Task: estimate the PBEsol result for TaNb3As2Bi2 [Cm] (-1.5% biaxial strain in the (010) plane).
Answer: theoretical band gap 0.00 eV

As measured, BeSe (F-43m) has a band gap of 4.0 eV.
Task: estimate the GW (G₀W₀@PBEsol) result for wurtzite BeSe [P6_3mc].
Answer: theoretical band gap 4.44 eV

Q: What does LDA give for CsTi2CP [P4mm]?
A: The theoretical band gap is 0.00 eV.

Q: What does PBE0@PBE give for CsPbSnI5 [Fmmm] (+1% uniaxial deformation along [010])?
A: The theoretical band gap is 3.10 eV.